First-principles data

Calculations on a neutral O monovacancy (site 1 of 4) in In3GeO6 [Cmc21, no. 36] (relative to the pure elements, supercell of 40 atoms) with HSE06 (remark: doubtful: it includes the strain energy of another functional's geometry) yield a defect formation energy of 2.56 eV.

Calculations on a neutral Cd monovacancy (next to 4 S) in ordered Cd0.5Zn0.5S0.75Te0.25 [Pm, no. 6] (relative to the pure elements, supercell of 32 atoms) with PBEsol yield a defect formation energy of 3.23 eV.